- Y2Zr2S7 (C2/m): MACE-MPA-0 (machine-learned potential) ΔEf -1.64 eV atom⁻¹
- lutetium nickel silicide LuNi2Si3 (I4/mmm): PBEsol calculated energy band gap 0.00 eV
- intermetallic Ni6ZnPb (P-6m2): r2SCAN net spin moment 0.21 μB per atom
- La2SnBr2 (R-3m): HSE12 calculated energy band gap 0.70 eV